We ran HSE06 on r2SCAN geometries on a Ga atom (bonded to 4 O; 2.70 Å from the defect) at interstitial H (charge +1; as a hydroxyl; nearest metals Ga at 2.4 Å, Zn at 2.5 Å, Ga at 2.7 Å, Ga at 3.4 Å and Zn at 3.5 Å) in a-InGaZnO₄ (low density, 5.24 g/cc) (remark: such values missed their lab check; a learned potential made the glass) and found that its quadrupole coupling C_Q of ⁷¹Ga is -28.2 MHz. We ran r2SCAN with semicore states on a Ga atom (bonded to 4 O at 1.82 to 1.94 Å) in amorphous InGaZnO_x (In/Ga/Zn molar ratio 2/2/1) (defect-free, melt-quenched sample 1) (remark: such values missed their lab check; a learned potential made the glass) and found that its quadrupole coupling C_Q of ⁷¹Ga is 22.5 MHz. When a Ga atom (bonded to 4 O; to 5 O without the defect; 2.25 Å from the defect) at an O vacancy holding one H (charge +1; as H on metal; the missing O was bonded to 2 In and 2 Ga; nearest metals Ga at 2.0 Å, In at 2.1 Å, Ga at 2.3 Å, In at 2.7 Å and Ga at 3.3 Å) in amorphous In-Ga oxide (In:Ga = 3:1) is calculated with HSE06 on r2SCAN geometries (remark: such values missed their lab check; a learned potential made the glass), the quadrupole coupling C_Q of ⁷¹Ga is 36.7 MHz. When a Ga atom (bonded to 4 O; 3.38 Å from the defect) at interstitial H (charge -1; as H on metal; nearest metals In at 1.7 Å, In at 2.1 Å, In at 3.1 Å, Ga at 3.2 Å and Ga at 3.4 Å) in amorphous InGaZnO_x (In/Ga/Zn molar ratio 4/1/1) is calculated with LAK on r2SCAN geometries (remark: such values missed their lab check; a learned potential made the glass; usually not the lowest form at this charge), the quadrupole coupling C_Q of ⁷¹Ga is 14.9 MHz. We ran HSE06 on r2SCAN geometries on a Ga atom (bonded to 4 O; 3.60 Å from the defect) at an O vacancy holding one H (charge -1; as H on metal; the missing O was bonded to 2 Ga and 1 Zn; nearest metals Ga at 1.2 Å, Ga at 1.8 Å, Zn at 2.5 Å, Ga at 3.3 Å and Ga at 3.3 Å) in gallium zinc oxide (amorphous, 5 Ga per 1 Zn) (remark: such values missed their lab check; a learned potential made the glass; metals trap two of the electrons, and in HSE06 such forms are almost never as stable as charge +1) and found that its quadrupole coupling C_Q of ⁷¹Ga is -15.0 MHz. When a Ga atom (bonded to 4 O; 3.73 Å from the defect) at an O vacancy holding one H (charge +1; as H on metal; the missing O was bonded to 1 In, 1 Ga and 2 Zn; nearest metals Zn at 2.0 Å, Zn at 2.0 Å, Ga at 2.2 Å, In at 2.9 Å and Zn at 3.1 Å) in amorphous In-Ga-Zn oxide (In:Ga:Zn = 2:1:2) is calculated with HSE06 on r2SCAN geometries (remark: such values missed their lab check; a learned potential made the glass; includes a lasting rearrangement of the glass), the quadrupole coupling C_Q of ⁷¹Ga is -21.9 MHz. We ran LAK on r2SCAN geometries on a Ga atom (bonded to 4 O; 2.98 Å from the defect) at interstitial H (charge +1; as a hydroxyl; nearest metals Ga at 2.4 Å, In at 2.7 Å, Ga at 3.0 Å, Ga at 3.0 Å and In at 3.1 Å) in amorphous In-Ga oxide (In:Ga = 1:1) (remark: such values missed their lab check; a learned potential made the glass) and found that its quadrupole coupling C_Q of ⁷¹Ga is 22.9 MHz. When a Ga atom (neighbours O at 1.85, 1.96 and 1.99 Å; H at 1.55 Å; nearest metal Zn at 3.15 Å; 1.55 Å from the defect) at an O vacancy holding one H (charge +1; as H on metal; the missing O was bonded to 3 Ga; nearest metals Ga at 1.7 Å, Ga at 2.7 Å, Zn at 3.2 Å, Ga at 3.3 Å and Zn at 3.5 Å) in amorphous In-Ga-Zn oxide (In:Ga:Zn = 1:2:1) is calculated with LAK on r2SCAN geometries (remark: such values missed their lab check; a learned potential made the glass), the quadrupole coupling C_Q of ⁷¹Ga is -29.7 MHz and the field-gradient asymmetry η is 0.89. We ran HSE06 on r2SCAN geometries on a Ga atom (neighbours O at 1.85, 1.89, 1.95 and 2.02 Å; H at 1.64 Å; nearest metal Ga at 3.17 Å; 1.64 Å from the defect) at interstitial H (charge -1; as H on metal; nearest metals Ga at 1.6 Å, Ga at 1.7 Å, Ga at 2.5 Å, Ga at 2.6 Å and Ga at 3.2 Å) in amorphous Ga₂O₃ (remark: such values missed their lab check; a learned potential made the glass; usually not the lowest form at this charge) and found that its quadrupole coupling C_Q of ⁷¹Ga is -21.5 MHz and its field-gradient asymmetry η is 0.62. When a Ga atom (bonded to 4 O at 1.80 to 1.87 Å) in amorphous InGaZnO_x (In/Ga/Zn molar ratio 1/3/2) (defect-free, melt-quenched sample 4) is calculated with DFT-r2SCAN (remark: such values missed their lab check; a learned potential made the glass), the quadrupole coupling C_Q of ⁷¹Ga is -10.8 MHz and the field-gradient asymmetry η is 0.79. We ran LAK on r2SCAN geometries on a Ga atom (bonded to 4 O at 1.82 to 1.88 Å) in amorphous InGaZnO_x (In/Ga/Zn molar ratio 1/1/2) (defect-free, melt-quenched sample 2) (remark: such values missed their lab check; a learned potential made the glass) and found that its quadrupole coupling C_Q of ⁷¹Ga is 15.7 MHz. We ran DFT-r2SCAN on a Ga atom (with a share of the trapped electrons; neighbours O at 1.92, 1.95 and 2.20 Å; nearest metal Ga at 2.81 Å; 1.52 Å from the defect) at an O vacancy holding one H (charge -1; as H on metal; the missing O was bonded to 1 In and 3 Ga; nearest metals Ga at 1.5 Å, Ga at 2.1 Å, Ga at 2.1 Å, In at 2.3 Å and In at 3.5 Å) in indium gallium oxide (amorphous, 1 In per 5 Ga) (remark: such values missed their lab check; a learned potential made the glass; metals trap two of the electrons, and in HSE06 such forms are almost never as stable as charge +1; the sign means little, as η is near 1) and found that its quadrupole coupling C_Q of ⁷¹Ga is -20.1 MHz and its field-gradient asymmetry η is 0.97.